Within r2SCAN, germanium-I is found to have a Voigt–Reuss–Hill shear modulus of 54.63 GPa, a Hill-averaged Young's modulus of 130.6 GPa, a c11 of 126.5 GPa, a c12 of 44.05 GPa, a c44 of 65.98 GPa and a Poisson's ratio (Hill) of 0.196. Experimentally, Ge (Fd-3m) has a shear modulus of 54.8 GPa, a Young's modulus of 132 GPa, a C11 of 128.5 GPa (cubic, 298 K), a C12 of 48.3 GPa (diamond, 300 K), a C44 of 68.3 GPa (diamond, 298 K, ultrasound) and a Poisson's ratio of 0.28.

PdIrGe (Pm) was studied in PET-OMat-S (machine-learned potential), where its Voigt–Reuss–Hill shear modulus equals 42.73 GPa, its Hill-averaged Young's modulus equals 118.8 GPa, its max. Γ phonon freq. (computed cell) equals 267.2 1/cm, its Poisson's ratio (Hill) equals 0.390, its longitudinal sound velocity vl (polycrystalline) equals 4.216 km s⁻¹ and its shear sound speed (polycrystalline) equals 1.790 km s⁻¹.

Within PET-OMat-S (machine-learned potential), NaLiSe (F-43m) is found to have a Voigt–Reuss–Hill shear modulus of 9.96 GPa, a Hill-averaged Young's modulus of 26.65 GPa, a c11 of 49.69 GPa, a c12 of 16.14 GPa and a c44 of 6.93 GPa.

AlInB4N6 (Cm) was studied in PET-MAD-S 1.6 (machine-learned potential), where its Voigt–Reuss–Hill shear modulus equals 81.53 GPa, its Hill-averaged Young's modulus equals 211.8 GPa, its max. Γ phonon freq. (computed cell) equals 1335 1/cm, its mixing enthalpy with respect to Cm AlB2N3 and Cm InB2N3 equals 22.79 meV atom⁻¹, its Poisson's ratio (Hill) equals 0.299 and its longitudinal sound velocity vl (polycrystalline) equals 8.658 km s⁻¹.